Simulation summary

[PBEsol ΔSCF on r2SCAN geometries] α-aluminum(III) oxide (#167), O_i-O_i, charge -2, atom: O with 1 O at 1.42 Å and 2 Al at 1.81 Å, part of the defect (remark: such values missed their lab check): core-level O 1s binding-energy shift (relative to the perfect crystal) = 1.06 eV
[PBEsol] β-Si3N4(0001) functionalized with NH2 at 6.0/nm² and NH at 6.0/nm², band of the antisymmetric N-H stretch of hydrogen-bonded NH2 bonded to Si (the higher in wavenumber of 2 such; one mode per cell) at the reacting site after the step N-MoF5* + NH3 → N-MoF4(NH2)* + HF (earlier: MoF6 binds at N-H and loses F as HF; one surface proton had also moved), simulation cell of 1.5 nm² (remark: the product may have lower forms): mean length of the stretching bonds = 1.018 Å
[HSE06] an adatom of Sb on free-standing monolayer 1T-SnS2 (remark: such sites, shapes and spins missed their lab check): height of the Sb atom above the sheet's outer atomic plane (charge +1) = 0.75 Å, Bader charge of the Sb atom (charge +1) = 0.99 e, net spin moment (charge 0) = 1 μB, distance from the Sb atom to its nearest neighbour, S (charge 0) = 2.58 Å, height of the Sb atom above the sheet's outer atomic plane (charge 0) = 0.76 Å, Bader charge of the Sb atom (charge 0) = 0.95 e
[PBEsol on r2SCAN geometries] Ru (elemental ruthenium) (#225), Mo solute atom at an Ru lattice site, coherent TB on (111), (remark: not checked against measurements; the reference site may not be converged): segregation energy (on the site nearest the fault plane, negative if bound) = -0.060 eV
[LAK on r2SCAN geometries] amorphous In-Ga-Zn oxide (In:Ga:Zn = 1:2:1), In atom (bonded to 5 O and 1 H; to 5 O without the defect; 1.98 Å from the defect) at interstitial H (charge -1; as H on metal; nearest metals Zn at 1.7 Å, In at 2.0 Å, In at 2.6 Å, Zn at 3.0 Å and Ga at 3.1 Å) (remark: such values missed their lab check, which had only other elements; a learned potential made the glass; usually not the lowest form at this charge; the sign means little, as η is near 1): quadrupole coupling C_Q of ¹¹⁵In = -142 MHz
[RPBE//rev-vdW-DF2] the reaction MoOCl4* → MoCl4* + O* on Mo(110) precovered with 10.7 O per nm², 1.12 nm² cell (remark: the layer has a lower arrangement that the search missed; the barrier may be far too high, as the path may not begin at the reactant's lowest pose; the layer rearranges into a higher form than its reference, and a lower one may exist): energy of the transition state relative to the gas-phase reactant = 0.54 eV, energy of the transition state less that on the clean surface, both relative to the gas = 4.30 eV
[ωB97M-V without VV10//ωB97X-D3(BJ)] gaseous Ir(acac)(CO), name: (acetylacetonato)(carbonyl)iridium (remark: not checked against measurements): mean static electronic polarizability = 19.0 Å³
[RPBE ΔSCF on r2SCAN+rVV10 geometries] bare W(110), Cl atom (in Cl3Hf; bonded to Hf, and to W of the surface; one of 2 alike) of the adsorbed product of the step HfCl4 → HfCl3* + Cl*, coverage 0.88 per nm² (remark: not checked against measurements; the product may have lower forms): core-level Cl 2p3/2 binding-energy shift (relative to Cl bonded to Hf in gaseous HfCl4, after adding the adsorbate-free surface's work function) = -2.15 eV
[B2GP-PLYP-D3(BJ)//ωB97X-D3(BJ)] the gas-phase dissociative ionization e⁻ + MnI(CO)4 → MnI(CO)3 + CO⁺ + 2 e⁻ (remark: not checked against measurements; a ground state's spin is unsure): thermochemical threshold energy at 0 K = 15.49 eV
[r2SCAN+SOC] C40 niobium disilicide (#180) (remark: not checked against measurements): ballistic conductance per area (across the (0001) plane) = 0.347 ×10¹⁵ S/m², ballistic conductance per area (across the (10-10) plane) = 0.353 ×10¹⁵ S/m², ballistic conductance per area (across the (11-20) plane) = 0.364 ×10¹⁵ S/m², ballistic conductance per area (across the (10-11) plane) = 0.378 ×10¹⁵ S/m², ballistic conductance per area (mean over all planes) = 0.371 ×10¹⁵ S/m²
[r2SCAN ΔSCF on r2SCAN+rVV10 geometries] F-terminated amorphous SiO2 (4.1 F nm⁻²), Al atom (in C2H6Al; bonded to 2 C, and to O and F of the surface) of reacted AlMe3 (split into C2H6Al (on F and O) and CH3 (on Si)), adsorbed at an areal density of 0.69/nm² (remark: not checked against measurements; one small patch, and a learned potential made the glass; the surface is metastable, as it has a lower form; other products may be lower): core-level Al 2p3/2 binding-energy shift (relative to Al bonded to 3 C in gaseous AlMe3) = 0.53 eV, initial-state part of the Al 2p3/2 shift (relative to Al bonded to 3 C in gaseous AlMe3) = 1.06 eV, final-state (screening) part of the Al 2p3/2 shift (relative to Al bonded to 3 C in gaseous AlMe3) = -0.53 eV
[rev-vdW-DF2//r2SCAN+rVV10] Si(100)-(2×1) with one F on each dimer atom and adsorbed F2, coverage 0.85 per nm², reacted: split into 2 × F (on Si), 1 F-F bond opened (remark: not checked against measurements; other products may be lower): reactive adsorption energy from the gas (negative if exothermic) = -8.01 eV
[B2GP-PLYP-D3(BJ)//ωB97X-D3(BJ)] gas-phase dissociative ionization e⁻ + MgCp(NCO) → MgCp + NCO⁺ + 2 e⁻ (remark: not checked against measurements): thermochemical threshold energy at 0 K = 16.68 eV
[B3LYP-D4/C-PCM] the first intermediate in the aqueous cleavage of the Ge-S bond of Ge(OH)3-SGeH3 (a cluster model of sulfur-passivated germanium) by H2O2 (keeping its O-O bond), 3 further explicit waters, etchant at 1 mol/L, associative path; at this point: adduct: Ge-S distance (bond to the leaving group) = 2.249 Å
[r2SCAN] monoclinic (P21/c) HfO2 in which Zr takes 50% of the metal sites by successively filling neighbouring metal planes normal to the a axis of the polar structure, fully relaxed Hf16Zr16O64 supercell (remark: not checked against measurements): mean optical permittivity = 4.70
[HSE06 on r2SCAN geometries] amorphous In-Zn oxide (In:Zn = 1:2), O atom (bonded to 1 In and 3 Zn; 3.61 Å from the defect) at an O vacancy (charge 0; the missing O was bonded to 2 In and 2 Zn; nearest metals In at 2.0 Å, Zn at 2.0 Å, Zn at 2.1 Å, In at 2.4 Å and Zn at 3.4 Å) (remark: such values missed their lab check; a learned potential made the glass; it may ionize in a larger cell): quadrupole coupling C_Q of ¹⁷O = 2.84 MHz
[r2SCAN] a-InGaZnO (In:Ga:Zn = 1:3:6), O atom (neighbours Ga at 1.90 Å (which has 3 O), Zn at 1.97 Å (4 O), Zn at 2.09 Å (5 O), Zn at 2.20 Å (4 O); 2.43 Å from the defect) at an O vacancy holding one H (charge 0; as H on metal; the missing O was bonded to 1 Ga and 2 Zn; nearest metals Ga at 1.7 Å, Zn at 1.8 Å, Zn at 2.2 Å, Zn at 2.6 Å and Ga at 3.2 Å) (remark: a learned potential made the glass; this form is never the stable one in HSE06): net s spin on the atom (in its PAW sphere) = 0.001 electrons, net p spin on the atom (in its PAW sphere) = 0.035 electrons
[LAK on r2SCAN geometries] a-InGaZnO4 (cooling rate 3 K/ps), O atom (bonded to 2 In and 1 Zn; 2.55 Å from the defect) at an O vacancy holding one H (charge -1; as H on metal; the missing O was bonded to 2 In, 1 Ga and 1 Zn; nearest metals Zn at 1.7 Å, Ga at 1.7 Å, In at 2.0 Å, In at 2.3 Å and Zn at 3.2 Å) (remark: such values missed their lab check; a learned potential made the glass; it may ionize in a larger cell; metals trap two of the electrons, and in HSE06 such forms are almost never as stable as charge +1): quadrupole coupling C_Q of ¹⁷O = 4.54 MHz
[TASK] N-decorated O vacancy near the interface of amorphous SiO2 on amorphous InGaZnO4, distance from interface 1 into the amorphous InGaZnO4: 3.3 Å (remark: one site in one model; a metastable level in HSE06; the glass itself may hold the carrier; includes a wider rearrangement of the stack; its depth differs with its charge; the same calculation in HSE06 missed its lab check): transition level above valence band of amorphous InGaZnO4 (+2/+1) = 0.44 eV
[r2SCAN-D4/SMD//B3LYP-D4 with no outer waters and a literature proton hydration energy] the aqueous equilibrium [Mn(H2O)6]³⁺ ⇌ [Mn(OH)(H2O)5]²⁺ + H⁺ (remark: the same calculation in ωB97M-V/SMD missed its lab check; the method's mean absolute error on like measurements is 4.0 log units): pKa at 25 °C = -13.6
[HSE06 on r2SCAN geometries] a-InGaZnO (In:Ga:Zn = 4:2:3), Zn atom (bonded to 4 O; 3.42 Å from the defect) at an O vacancy holding one H (charge -1; as H on metal; the missing O was bonded to 2 In and 2 Ga; nearest metals In at 1.5 Å, Zn at 1.7 Å, In at 2.3 Å, Ga at 2.8 Å and Ga at 3.7 Å) (remark: such values missed their lab check; a learned potential made the glass; metals trap two of the electrons, and in HSE06 such forms are almost never as stable as charge +1): quadrupole coupling C_Q of ⁶⁷Zn = -26.2 MHz
[HSE06 ΔSCF on r2SCAN geometries] hexagonal boron nitride, point defect Al_B, at the measured lattice, charge 0, atom: B with 3 N at 1.43 to 1.50 Å, 2.7 Å from the defect (remark: such values missed their lab check, which had only other elements): core-level B 1s binding-energy shift (relative to the perfect crystal) = 0.77 eV
[rev-vdW-DF2] elementary step Si3H8* + * → SiH3SiH2SiH2* + H* on tetragonal MoSi2(112) with Si termination (remark: not checked against measurements): reaction energy (each species adsorbed separately) = -1.16 eV
[HSE06 on r2SCAN+rVV10 geometries] polar orthorhombic (Pca21) ZrO2 with Y on 12.5% of the cation sites and F on 6.25% of the anion sites, stress-free, one quasi-random Zr28Y4O60F4 cell, uniform polarization reversal through the tetragonal structure (remark: the tetragonal structure is distorted): calculated band gap (at the transition state) = 5.6 eV